## bare β-Ga2O3(010), surface Ga atom (bonded to 5 O; 1.7 Å below the adsorbate-free surface's top heavy atom) beside reacted SiCl4 (split into Cl2Si (on O) and 2 × Cl (on Ga)), coverage 0.73 per nm²
HSE06 ΔSCF on r2SCAN+rVV10 geometries results
remark: its lab check passed, but had no case like this; the surface is metastable, as it has a lower form; its calibration, in a metal, may not carry over; other products may be lower
Ga 2p3/2 core-level binding energy (CLBE, from the surface's pre-adsorption vacuum level, aligned to one measured peak): 1124.11 eV

## clean a-InGaZnO4 slab, surface Ga atom (bonded to 3 O, and to N of the adsorbate; 1.1 Å below the adsorbate-free surface's top heavy atom) beside the adsorbed product of the step Hf(NMe2)3* → Hf(NMe2)2* + NMe2* (earlier: Hf(NMe2)4 dissociates at its bond to NMe2), coverage 0.86 × 10¹⁴ cm⁻²
PBEsol ΔSCF on r2SCAN+rVV10 geometries results
remark: its lab check passed, but had no case like this; one small patch, and a learned potential made the glass; its calibration, in a metal, may not carry over; the product may have lower forms
Ga 2p3/2 core-level binding energy (CLBE, from the surface's pre-adsorption vacuum level, aligned to one measured peak): 1122.80 eV